First-principles data

## α-cristobalite SiO2(101) with 4.9 single silanols per nm², reaction O-AlEt2* + H2O + H2O → O-AlEt(OH)* + C2H6 + H2O (co-reactant's ligand exchange; following O-H* + AlEt3 → O-AlEt2* + C2H6; the grafted Al is bonded to one O and one OH of the surface), 1.63 nm² cell
ωB97M-V//r²SCAN+rVV10 with a CCSD(T) cluster correction results
remark: r2SCAN+rVV10 missed its lab check on barriers
activation energy from the adsorbed state: 0.89 eV
transition-state energy relative to the separated reactants: -0.52 eV
Eb,rev referenced to the adsorbed products: 2.56 eV
overall activation energy, largest rise from any state to a later one, with desorption included: 1.17 eV

## (001)-oriented silicon with a clean 2×1 surface, reaction SiH3Cl(g) → SiH2Cl* + H* (dissociative adsorption) at facing atoms of two dimer rows (bare Si and bare Si), A_cell = 2.36 nm²
HSE06-D3(BJ)//r²SCAN+rVV10 results
remark: r2SCAN+rVV10 missed its lab check on barriers
activation energy from the adsorbed state: 0.05 eV
transition-state energy relative to the separated reactants: -0.56 eV
overall energy barrier (largest rise from any state to a subsequent one): 0.05 eV